{"formula": "2L H-MoTe2 (parallel, AbA BcB)", "case": "-1% in-plane biaxial strain, sites labeled bottom to top, uppercase for anions and lowercase for cations", "xc": "HSE06 on r²SCAN+rVV10 geometries", "remark": "not checked against measurements", "splitting of the top two valence bands at K [meV]": 54, "mean electrostatic potential at the upper layer's atoms minus the lower's [mV]": -44.3}